Simulation summary

amorphous phase of InGaZnO₄ (3 K/ps quench), In atom (bonded to 5 O; to 6 O without the defect; 2.41 Å from the defect) at an O vacancy (charge 0; the missing O was bonded to 1 In and 2 Ga; nearest metals Ga at 1.5 Å, Ga at 1.7 Å, In at 2.4 Å, In at 3.2 Å and Ga at 3.6 Å); HSE06 on r2SCAN geometries (remark: such values missed their lab check, which had only other elements; a learned potential made the glass); ¹¹⁵In quadrupolar coupling constant C_Q: 385 MHz
methylated amorphous SiO₂ as a model for SiOCH, with 2.8 Si–CH₃ nm⁻² and 1.4 OH nm⁻², reaction O-H* + CoCp2 → O-Co(C5H5)* + CpH (CoCp2 = bis(cyclopentadienyl)cobalt), lateral cell area 1.45 nm², under 10 Pa of gas; transition-state theory on HSE06-D3(BJ)//r2SCAN+rVV10 (remark: r2SCAN+rVV10 missed its lab check on sticking probabilities; a spin crossing wasn't calculated; its electronic state is in doubt; one patch of a glass that a learned potential made; the slab may have a lower form); log10 of the net turnover frequency in s⁻¹ at 150 °C, neglecting competing reactions: -5.0; log10 of the net turnover frequency in s⁻¹ at 250 °C, neglecting competing reactions: -4.1; log10 of the net turnover frequency in s⁻¹ at 350 °C, neglecting competing reactions: -3.4; log10 of the net turnover frequency in s⁻¹ at 450 °C, neglecting competing reactions: -2.9